Simulation summary

Ru(0001) with one hcp-bound O atom per four top-layer Ru atoms (2×2 periodicity), surface Ru atom (bonded to 9 Ru, and to Cl and Si of the adsorbate; 1.2 Å below the adsorbate-free surface's top heavy atom) beside reacted SiH3Cl (split into ClHSi (on O and Ru) and 2 × H (on Ru)), coverage 0.99 per nm² by r²SCAN+rVV10 (remark: other products may be lower) => lower end of the Ru–Ru bond-length range 2.57 Å, Ru-Ru bond length (max) 2.73 Å, interatomic distance of the Ru-Cl bond (substrate to adsorbate) 2.50 Å, interatomic distance of the Ru-Si bond (substrate to adsorbate) 2.96 Å